Calculated properties

At the r2SCAN level, GaMo3N5 (No. 157) shows a volumetric mass density of 7.30 g/cc, an energy relative to competing phases of 132 meV/atom, a cohesive energy (E_coh) of 5.30 eV per atom and an electronic density of states at the Fermi level N(EF) of 0.18 per eV per atom.

According to diffusion Monte Carlo on cohesion (with LDA's fixed nodes), CsSrBr3 (No. 62) has an E_coh (DMC) of 3.69 eV per atom.